Simulation summary

crystal, space group, theory, volume [A^3/atom]
trigonal ordered TiSe1.5Te0.5, P-3m1, PBE+D3(BJ), 21.5